DFT results

Pt (Fm-3m), at 5 GPa
functional: DFT-r2SCAN
DOS within ~0.2 eV of E_F: 1.712 states/eV per atom
avg. Fermi velocity v_F: 4.377 10⁵ m/s
melting temperature T_m: 1906 K
experiment: Pt (cubic, Fm-3m) at ambient pressure: melting point = 2045 K

In1 Pb1 Te1 (R-3m, No. 166)
functional: vdW-DF-cx
DOS within ~0.2 eV of E_F: 0.223 states/eV per atom

B2 Co1 Fe1 (Pmn2_1, No. 31)
functional: AM05
DOS within ~0.2 eV of E_F: 0.609 states/eV per atom
spin polarization P close to the Fermi level: -67.02 %
largest atomic spin magnetic moment: 1.204 Bohr magnetons

C3 Ge1 Ta4 (P-43m, No. 215)
functional: DFT-PBEsol
DOS within ~0.2 eV of E_F: 0.371 states/eV per atom

Co1 Cu1 (P-6m2, No. 187)
functional: DFT-PBEsol
DOS within ~0.2 eV of E_F: 1.058 states/eV per atom
avg. Fermi velocity v_F: 3.022 10⁵ m/s
spin polarization P close to the Fermi level: -67.40 %
largest atomic spin magnetic moment: 1.571 Bohr magnetons

nickel selenide (NiSe) (P6_3mc, No. 186)
functional: DFT-PBE
DOS within ~0.2 eV of E_F: 1.149 states/eV per atom
avg. Fermi velocity v_F: 3.304 10⁵ m/s

Hf2 N5 Ti2 Zr1 (Cm, No. 8)
functional: rev-vdW-DF2
DOS within ~0.2 eV of E_F: 0.398 states/eV per atom

Al1 Sb1 Zr6 (C2/m, No. 12), -2% biaxial strain in the (001) plane
functional: DFT-PBEsol
DOS within ~0.2 eV of E_F: 1.132 states/eV per atom
ΔE vs. the undeformed cell: 5.229 meV atom⁻¹
average in-plane stress (σ_xx + σ_yy)/2 (tensile > 0): -1.876 GPa

S4 Se4 Sn3 W1, 2D form, on the lattice of Mo3WS4Se4
functional: DFT (LDA)
DOS within ~0.2 eV of E_F: 0.530 states/eV per atom

platinum silicide (PtSi) (P6_3mc, No. 186)
functional: DFT-PBE
remark: doubtful
DOS within ~0.2 eV of E_F: 0.321 states/eV per atom
avg. Fermi velocity v_F: 9.443 10⁵ m/s

C1 Pb1 Si1 Sn1 (P3m1, No. 156)
functional: DFT-PBEsol
remark: doubtful
DOS within ~0.2 eV of E_F: 0.312 states/eV per atom

C2 Ge2 Si3 Sn1 (Cm, No. 8), -1% uniaxial strain along [001]
functional: GFN1-xTB (tight binding)
DOS within ~0.2 eV of E_F: 0.062 states/eV per atom
ΔE vs. the undeformed cell: 0.745 meV atom⁻¹
longitudinal stress in uniaxial tension (+) or compression (−): -1.447 GPa

Ge2 O6 Ta1 Ti1 (Fm-3m, No. 225), at 8 GPa
functional: DFT-PBEsol
DOS within ~0.2 eV of E_F: 0.412 states/eV per atom

Ag1 In2 (R3m, No. 160)
functional: DFT-r2SCAN
DOS within ~0.2 eV of E_F: 0.406 states/eV per atom

CrMoN2 (P-3m1), at 4 GPa
functional: DFT-r2SCAN
remark: doubtful
DOS within ~0.2 eV of E_F: 0.629 states/eV per atom
avg. Fermi velocity v_F: 4.643 10⁵ m/s

Ir1 Ru1 (P-6m2, No. 187), +0.5% biaxial strain in the (10-10) plane
functional: DFT-PBEsol
DOS within ~0.2 eV of E_F: 0.880 states/eV per atom
avg. Fermi velocity v_F: 5.550 10⁵ m/s
ΔE vs. the undeformed cell: 1.625 meV atom⁻¹
average in-plane stress (σ_xx + σ_yy)/2 (tensile > 0): 3.776 GPa